DFT results

Mo3Se4Te2 [P3m1], at 3 GPa by r2SCAN+D3(BJ) → cell parameter a 3.337 angstrom, lattice constant c 19.93 angstrom, ρ 7.418 g cm⁻³, mean NN distance 2.579 angstrom
SiH4 [I-43m] by rVV10 → electron band mass 0.88 m₀
HgV2O6 [Amm2] by HSE06 → heat of formation -1.9 eV/atom
SnGe3Pb6 [I-4m2], ε_biax = +3% in the (001) plane by r2SCAN → cell parameter a 4.734 angstrom, lattice constant c 32.15 angstrom, ρ 7.282 g cm⁻³, mean NN distance 2.832 angstrom, minimum first-shell coordination distance d_min of Sn 2.919 angstrom, maximum first-shell bond length around tin 2.919 angstrom